| compound | symmetry | case | theory | remark | result | experimental value |
|---|---|---|---|---|---|---|
| GeIn2S4 | #12 | - | MS2 | doubtful | reciprocal of the direction-averaged inverse hole effective mass 0.388 mₑ | - |
| CO2 | #62 | - | rVV10 | - | reciprocal of the direction-averaged inverse hole effective mass 3.618 mₑ | - |
| Sn3As4 | P-43m | at 1 GPa | PBEsol+D3 | - | reciprocal of the direction-averaged inverse hole effective mass 0.324 mₑ | - |
| wolframite InTaO4 | P2/c | -0.5% biaxial strain in the (001) plane | DFT (PBEsol) | - | reciprocal of the direction-averaged inverse hole effective mass 1.983 mₑ; strain energy E_s 0.648 meV/atom; average in-plane normal stress (+ tensile, − compressive) -1.465 GPa | - |
| CaNPSr2 | #74 | - | HSE06 hybrid DFT | - | reciprocal of the direction-averaged inverse hole effective mass 0.366 mₑ | - |
| AsBiIr2S2 | #4 | - | DFT (PBEsol) | - | reciprocal of the direction-averaged inverse hole effective mass 0.430 mₑ | - |
| In3Al2P3Sb2 | Imm2 | - | WC | - | reciprocal of the direction-averaged inverse hole effective mass 0.126 mₑ; median optical transition energy 3.599 eV | - |
| Ba3Hf2O9Sn | #123 | at 1.5 GPa | DFT (PBEsol) | doubtful: two programs disagree under PBEsol | reciprocal of the direction-averaged inverse hole effective mass 1.208 mₑ | - |
| AgCaFTe | #129 | -0.5% uniaxial strain along [001] | DFT (PBEsol) | doubtful | reciprocal of the direction-averaged inverse hole effective mass 0.417 mₑ | - |
| Mg2O3V | #71 | +1% uniaxial strain along [010] | DFT (PBEsol) | - | reciprocal of the direction-averaged inverse hole effective mass 2.006 mₑ; maximum local spin moment 2.306 Bohr magnetons; strain energy E_s 0.823 meV/atom; axial stress under uniaxial loading (tensile positive) 3.054 GPa | - |
| Na2SrCaMg2Si2N6 | C2 | - | r2SCAN meta-GGA | doubtful | reciprocal of the direction-averaged inverse hole effective mass 1.597 mₑ | - |
| Br2Sr | #166 | - | r2SCAN meta-GGA | - | reciprocal of the direction-averaged inverse hole effective mass 0.974 mₑ | - |
| CdCl2H8N4 | #12 | - | DFT (PBEsol) | - | reciprocal of the direction-averaged inverse hole effective mass 1.668 mₑ; median optical transition energy 9.524 eV | - |
| La2O7Si2 | #12 | - | DFT (PBEsol) | doubtful | reciprocal of the direction-averaged inverse hole effective mass 1.270 mₑ | - |
| IKNiO6 | #149 | +1.2% uniaxial strain along [0001] | DFT-LDA | doubtful | reciprocal of the direction-averaged inverse hole effective mass 4.099 mₑ | - |
| C6H10F6N2Si | #13 | - | HSE06+D3 | doubtful | reciprocal of the direction-averaged inverse hole effective mass 5.721 mₑ | - |
| ordered WS0.75Se1.25 | #6 | +1.6% biaxial strain in the (001) plane | GFN1-xTB (tight binding) | - | reciprocal of the direction-averaged inverse hole effective mass 0.651 mₑ; strain energy E_s 6.008 meV/atom; average in-plane normal stress (+ tensile, − compressive) 3.235 GPa | - |
| AlInS6Sc2 | #8 | - | r²SCAN+D3(BJ) | - | reciprocal of the direction-averaged inverse hole effective mass 0.722 mₑ | - |
| Cs2HfBr5I | I4mm | -2% biaxial strain in the (110) plane | DFT (PBEsol) | - | reciprocal of the direction-averaged inverse hole effective mass 0.763 mₑ; strain energy E_s 1.926 meV/atom; average in-plane normal stress (+ tensile, − compressive) -0.424 GPa | - |
| As2O2S | #5 | +4.5% biaxial strain in the (001) plane | r²SCAN+D3(BJ) | - | reciprocal of the direction-averaged inverse hole effective mass 1.065 mₑ; strain energy E_s 17.12 meV/atom; average in-plane normal stress (+ tensile, − compressive) 3.059 GPa | - |
| As4PbSe7 | #164 | - | r²SCAN+rVV10 | - | reciprocal of the direction-averaged inverse hole effective mass 0.455 mₑ | - |
| 6H-SiC | P63mc | +5.4% shear strain between [11-20] and [1-100] | GLLB-SC | - | reciprocal of the direction-averaged inverse hole effective mass 0.678 mₑ | unstrained SiC (6H, P63mc): hole mass 1 m_e |
| hexagonal CdSe | - | -2.4% uniaxial strain along [1-100] | optB88-vdW | - | reciprocal of the direction-averaged inverse hole effective mass 0.138 mₑ; strain energy E_s 1.910 meV/atom; axial stress under uniaxial loading (tensile positive) -0.811 GPa | unstrained CdSe (P63mc): hole mass 0.6 m_e (density-of-states) |
| Mg2O7V2 | #2 | +3% biaxial strain in the (001) plane | r²SCAN+D3(BJ) | doubtful | reciprocal of the direction-averaged inverse hole effective mass 2.495 mₑ | - |
| delafossite AgAlO2 | #166 | +1.5% uniaxial strain along [11-20], other dimensions held | WC | doubtful | reciprocal of the direction-averaged inverse hole effective mass 1.240 mₑ | - |
| GeO5Sc2 | #15 | -1% uniaxial strain along [010] | r²SCAN+rVV10 | doubtful | reciprocal of the direction-averaged inverse hole effective mass 2.838 mₑ | - |
| BaHf2O6Pb | #25 | +4.5% shear strain between [001] and [010] | r2SCAN meta-GGA | doubtful | reciprocal of the direction-averaged inverse hole effective mass 1.625 mₑ | - |
| BGaN2 | #115 | +1% uniaxial strain along [110] | HSE06 hybrid DFT | doubtful: the result may have an error that comes from the set-up or the analysis | reciprocal of the direction-averaged inverse hole effective mass 0.566 mₑ | - |
| MgSnP2O8 | C2/m | -0.5% biaxial strain in the (010) plane | DFT (PBEsol) | doubtful | reciprocal of the direction-averaged inverse hole effective mass 1.960 mₑ | - |
| As5B6Sb | #6 | -1% biaxial strain in the (100) plane | DFT (PBEsol) | - | reciprocal of the direction-averaged inverse hole effective mass 0.237 mₑ; strain energy E_s 3.071 meV/atom; average in-plane normal stress (+ tensile, − compressive) -3.434 GPa | - |
| H5IrSr2 | #107 | - | mBJ | - | reciprocal of the direction-averaged inverse hole effective mass 1.269 mₑ | - |
| GeSb2Te4 | - | free-standing 2D crystal | DFT-LDA | - | reciprocal of the direction-averaged inverse hole effective mass 0.229 mₑ | - |